Simulation summary

Q: What does mBEEF give for a neutral yttrium vacancy defect in YTi₂Rh₂ in I4/mmm (25-atom cell)?
A: The density of electronic states g(E) within roughly 0.4 eV on either side of the Fermi level is 0.844 states/eV per atom.